Calculated properties

ωB97M-V//ωB97X-D3(BJ) gives gaseous RhFCl (name: chlorofluororhodium) a ground-state spin multiplicity of 4.
ωB97M-V//ωB97X-D3(BJ) gives gaseous MoO2⁻ (anion of: molybdenum dioxide) a ground-state spin multiplicity of 4.
ωB97M-V//ωB97X-D3(BJ) gives gaseous MoCp2(OMe)2⁻ (rearranged, anion of: bis(cyclopentadienyl)dimethoxomolybdenum) (remark: a ground state's spin is unsure) a ground-state spin multiplicity of 4.
ωB97M-V//PBE0-D3(BJ) gives gaseous W(OiPr)5 a ground-state spin multiplicity of 2.
ωB97M-V//ωB97X-D3(BJ) predicts that gaseous Si(vinyl)⁻ (anion of: vinylsilicon) has a ground-state spin multiplicity of 3.
ωB97M-V//ωB97X-D3(BJ) predicts that gaseous Ta(OEt)⁻ (anion of: ethoxotantalum) has a ground-state spin multiplicity of 4.
ωB97M-V//ωB97X-D3(BJ) gives gaseous Ga(iPr) (name: isopropylgallium) a ground-state spin multiplicity of 1.
ωB97M-V//ωB97X-D3(BJ) predicts that gaseous Rh(MeCp)2⁻ (anion of: bis(methylcyclopentadienyl)rhodium) (remark: a ground state's spin is unsure) has a ground-state spin multiplicity of 3.
ωB97M-V//ωB97X-D3(BJ) gives gaseous NiS (name: nickel monosulfide) a ground-state spin multiplicity of 3.
ωB97M-V//ωB97X-D3(BJ) predicts that gaseous Ir(CO)⁻ (anion of: carbonyliridium) has a ground-state spin multiplicity of 1.
ωB97M-V//ωB97X-D3(BJ) predicts that gaseous TaI2⁺ (cation of: tantalum diiodide) has a ground-state spin multiplicity of 3.
ωB97M-V//PBE0-D3(BJ) gives gaseous Co(dmap)2 (dmap: 1-dimethylamino-2-propoxo) a ground-state spin multiplicity of 2.
ωB97M-V//ωB97X-D3(BJ) gives gaseous TeF5⁻ (anion of: tellurium pentafluoride) a ground-state spin multiplicity of 1.
ωB97M-V//ωB97X-D3(BJ) predicts that gaseous MoCp2⁺ (cation of: bis(cyclopentadienyl)molybdenum) has a ground-state spin multiplicity of 4.
ωB97M-V//ωB97X-D3(BJ) predicts that gaseous Ir(PH3)⁺ (cation of: (phosphine)iridium) has a ground-state spin multiplicity of 3.
ωB97M-V//ωB97X-D3(BJ) predicts that gaseous TaCl2(OEt)⁻ (anion of: dichloro(ethoxo)tantalum) has a ground-state spin multiplicity of 2.
ωB97M-V//ωB97X-D3(BJ) gives gaseous FeF(CO)2⁻ (anion of: dicarbonylfluoroiron) (remark: spin-contaminated) a ground-state spin multiplicity of 3.
ωB97M-V//ωB97X-D3(BJ) predicts that gaseous Ru(C2H4)⁻ (anion of: (ethylene)ruthenium) (remark: spin-contaminated) has a ground-state spin multiplicity of 2.
ωB97M-V//ωB97X-D3(BJ) gives gaseous La(OMe) (name: methoxolanthanum) a ground-state spin multiplicity of 1.
ωB97M-V//PBE0-D3(BJ) predicts that gaseous In(mmp) (mmp: 1-methoxy-2-methyl-2-propoxo) has a ground-state spin multiplicity of 1.
ωB97M-V//ωB97X-D3(BJ) predicts that gaseous IrCl3(OH) (name: trichloro(hydroxo)iridium) has a ground-state spin multiplicity of 4.
ωB97M-V//PBE0-D3(BJ) predicts that gaseous W(NEtMe)5 has a ground-state spin multiplicity of 2.
ωB97M-V//PBE0-D3(BJ) predicts that gaseous WCl5(NH2Me) has a ground-state spin multiplicity of 2.
ωB97M-V//ωB97X-D3(BJ) gives gaseous Ta(NMe2)3 (name: tris(dimethylamido)tantalum) a ground-state spin multiplicity of 1.
ωB97M-V//ωB97X-D3(BJ) gives gaseous IrBr (name: iridium monobromide) a ground-state spin multiplicity of 3.
ωB97M-V//PBE0-D3(BJ) gives gaseous IrCp(C4H6) (C4H6: butadiene) a ground-state spin multiplicity of 1.
ωB97M-V//PBE0-D3(BJ) gives gaseous RhCp(CO)(py) (py: pyridine) a ground-state spin multiplicity of 1.
ωB97M-V//ωB97X-D3(BJ) gives gaseous ZrCp2⁻ (anion of: bis(cyclopentadienyl)zirconium) a ground-state spin multiplicity of 4.
ωB97M-V//ωB97X-D3(BJ) gives gaseous Mo(PhEt)(CO)2⁺ (cation of: dicarbonyl(ethylbenzene)molybdenum) a ground-state spin multiplicity of 2.
ωB97M-V//ωB97X-D3(BJ) gives gaseous MoEt (name: ethylmolybdenum) a ground-state spin multiplicity of 6.
ωB97M-V//ωB97X-D3(BJ) predicts that gaseous CHFI⁻ (anion of: fluoroiodomethyl radical) has a ground-state spin multiplicity of 1.
ωB97M-V//ωB97X-D3(BJ) predicts that gaseous TiCl(OMe) (name: chloro(methoxo)titanium) has a ground-state spin multiplicity of 3.